At the DFT (PBE) level, PbFCl-type gadolinium oxybromide [P4/nmm] shows a density of 5.90 g/cm³ and a cohesive energy of 5.63 eV/atom.
At the r2SCAN+U level, FeGe₃O₈ [Cmmm] shows a density of 6.04 g/cm³ and an energy above competing phases of 66 meV/atom.
According to HSE06 hybrid DFT, ZrZnLu₂O₆ [Cmc2₁] has an energy of formation of -3.20 eV/atom.
At the r2SCAN+rVV10 level, Zn₃Na₂S₄ [Ibam] shows an energy of formation of -1.00 eV/atom.